We ran r2SCAN meta-GGA on SrLaNi4P4 (P4/mmm) and found that its bulk modulus is 94 GPa.
When CoMgNaH6 (P3m1) is calculated with r2SCAN meta-GGA, the bulk modulus is 20 GPa.
When CsBrClF (Cm) is calculated with r2SCAN+rVV10, the bulk modulus is 16 GPa.
We ran DFT (PBEsol) on InMg2Li2 (R-3m) and found that its bulk modulus is 35 GPa.
We ran r2SCAN meta-GGA on Ga3Ni2Li (P6/mmm) and found that its bulk modulus is 96 GPa.
We ran r2SCAN+rVV10 on Ba2Ge5Si3O18 (P-6) and found that its bulk modulus is 128 GPa.
We ran r2SCAN+rVV10 on Ba2BH4Br3 (R3m) and found that its bulk modulus is 29 GPa.
When ilmenite-type lithium metaarsenate (R-3) is calculated with r2SCAN meta-GGA, the bulk modulus is 105 GPa.
When Li4BH4Cl3 (Cc) is calculated with r2SCAN meta-GGA, the bulk modulus is 22 GPa.
When NiGdB4 (Cmmm) is calculated with r2SCAN meta-GGA, the bulk modulus is 194 GPa.
When MgCo3SiB (P-62m) (no spin) is calculated with r2SCAN meta-GGA, the bulk modulus is 208 GPa.
When MnNiF6 (R-3) is calculated with r2SCAN+U, the bulk modulus is 40 GPa.